amorphous Zn74Sn14Mg12 oxide by r2SCAN meta-GGA (remark: a learned potential made the glass) → static dielectric constant 12.854
amorphous Sn18.5Ga14.8Mg3.7O63 by r2SCAN meta-GGA (remark: a learned potential made the glass) → static dielectric constant 13.373